DFT results

1. gillardite (Cu3Ni(OH)6Cl2): r2SCAN+U splitting between the top valence band and the next same-spin band 0.01 eV
2. SrMnF6 (space group P-31c): r2SCAN+U splitting between the top valence band and the next same-spin band 0.02 eV